First-principles data

Compound  System  Method  Remark  Shortest bond length Ta-N [Å]  Longest bond length Ta-N [Å]  Bond length Ta-Cl (to the adsorbate) [Å]
distorted cubic TaN(100) without adsorbates  surface Ta atom (bonded to 4 N, and to Cl of the adsorbate; 0.7 Å below the adsorbate-free surface's top heavy atom) beside reacted SiCl2 (split into ClSi (on N and Ta) and Cl (on Ta)), coverage 0.65 per nm²  r2SCAN+rVV10  the thin slab distorts; the surface is metastable, as it has a lower form; includes a rearrangement of the slab; other products may be lower  2.17  2.33  2.62